When Sb substituting for Se (site 3 of 3) in ZrSnSSe3 (P3m1) (under +2.4% of biaxial strain in the (0001) plane, 8.33% Sb) is calculated with rev-vdW-DF2, the cell length a is 3.873 Å, the c is 11.78 Å, the mean distance between the dopant and its 3 nearest neighbours is 3.002 Å and the relative change in volume per atom is -1.709 %.
When ZnGeCl6 (C2) is calculated with r2SCAN+D3(BJ), the cell length a is 6.054 Å, the b is 10.46 Å, the c is 6.116 Å, the ρ_calc is 3.176 g/cc, the average nearest-neighbour interatomic distance is 2.322 Å and the β (conventional cell) is 108.8 degrees.
When a Cu atom occupying a Zn lattice site in MgZn3O4 (P-43m) (8.33% Cu doping) is calculated with PBE, the cell length a is 4.610 Å, the mean distance between the dopant and its 4 nearest neighbours is 2.008 Å and the relative change in volume per atom is -0.300 %.
We ran LDA on an Au atom occupying a Zn lattice site (3-fold site) in Zn2SnGeO6 (R3) (substitution level 1/8) and found that its cell length a is 5.158 Å, its c is 13.79 Å, its mean distance between the dopant and its 3 nearest neighbours is 2.134 Å and its relative change in volume per atom is 2.257 %.